Computed values

| Crystal | Space group | System | Functional | Remark | Result |
|---|---|---|---|---|---|
| Hf2Co12Si7 | No. 174 | Ir on the Co site (4-fold site), substitution level 1/24 | r²SCAN | - | a-axis lattice constant 8.989 Å; unit-cell edge length c 3.551 Å; average distance from the dopant site to its 4 nearest neighbors 2.343 Å; ΔV_atom/V_atom 1.186 % |
| CrCo3 | No. 221 | - | HISS | doubtful: the cell isn't fully relaxed | average DOS within approximately ±0.4 eV of the Fermi level 0.351 states/eV per atom; spin polarization near EF -48.60 %; largest local magnetic moment (spin contribution) 3.113 μ_B |
| Ga5AlAs4Sb2 | No. 25 | - | GGA-PBEsol | - | formation enthalpy -0.23 eV/atom |
| Au3AgSn2 | No. 63 | - | GGA-PBEsol | - | computed band gap 0.00 eV |
| (1 1 0)-oriented MnRh2Ga surface | No. 225 | 4.2 Å thick | r²SCAN | - | electron work function 4.66 eV |
| (1 1 0)-oriented Nb4Ru5Zn surface | No. 123 | 8.9 Å thick | GGA-PBEsol | - | surface energy σ 2.20 J/m^2 |
| Y2InN | R-3m | - | r²SCAN | - | average DOS within approximately ±0.4 eV of the Fermi level 0.482 states/eV per atom |
| GeSiO4 | Pmmm | - | SCAN+rVV10 | - | electron effective mass m* 0.37 m0 |
| NbMoSe2Te2 | Cm | sheet, 1 layer | LDA | - | average DOS within approximately ±0.2 eV of the Fermi level 0.753 states/eV per atom |
| Cu6Zn5Ge | No. 10 | - | r²SCAN | - | closest atom–atom distance 2.549 Å |
| (1 1 0)-oriented HfGeO4 surface | No. 141 | 11.8 Å thick | HSE12s | doubtful: it includes the strain energy of another functional's geometry | surface energy σ 1.31 J/m^2 |
| CuRu2PtZn | No. 15 | - | r²SCAN | - | formation enthalpy 0.06 eV/atom |
| UIr2Si2 | P4/nmm | (100) surface, 8.1 Å film | TASK | not the ground state; doubtful | electron work function 4.16 eV |
| BaPdP | No. 187 | neutral Ba-on-Pd antisite, 24-atom supercell, referenced to the pure elements | HSE06 | doubtful: it includes the strain energy of another functional's geometry | formation energy 1.92 eV |
| Ba2Sr3Ga5Sn | No. 187 | As on the Sn site, substitution level 1/4 | HSE06 | doubtful | substitution energy -0.63 eV |
| (0 1 0)-oriented InAlS2 surface | No. 46 | 4.5 Å thick | HISS | - | ionization potential 6.06 eV |
| V8W | No. 139 | Nb on the vanadium site (14-fold site), substitution level 1/24 | HSEsol | - | average DOS within approximately ±0.4 eV of the Fermi level 0.999 states/eV per atom |
| Sr2Au4Ga3Al | No. 21 | In on the Au site (site 3 of 3), substitution level 1/12 | HSE06 | - | average DOS within approximately ±0.4 eV of the Fermi level 0.354 states/eV per atom |
| Zr2Fe8Si3Ge | Amm2 | - | MACE-MPA-0 (machine-learned potential) | - | bulk modulus B 164 GPa |
| WMoIrAg | - | (001)-oriented slab, thickness t ≈ 10 Å (ordered-cell indices), Ru substitution at the outermost Mo sites | HISS+SOC | - | computed band gap 0.00 eV |
| MgHfPtPd | No. 216 | - | HISS | - | computed band gap 0.00 eV |
| InGa7P5As3 | No. 8 | - | PET-OMAD-S (machine-learned potential) | - | formation enthalpy -0.34 eV/atom |
| (1 0 0)-oriented KMnCl3 surface | No. 127 | 3.4 Å thick | HSE06+SOC | not the ground state | electron affinity χ 2.45 eV |
| wolframite-type GaTaO4 | - | Ni on the Ga site, 25% Ni doping | SCAN+rVV10 | doubtful: the run may have ended in a false, metastable or unconverged electronic or spin state | total spin magnetic moment of the cell 3 μ_B; largest local magnetic moment (spin contribution) 1.946 μ_B |